Calculated properties

Cs2CaBr4 (P4/mmm) by r2SCAN+rVV10 → density 3.64 g/cm³, energy above competing phases 23 meV/atom, cohesive energy 3.56 eV/atom
Hf2Ni3Be14 (R3m) by r2SCAN meta-GGA → formation energy -0.3 eV per atom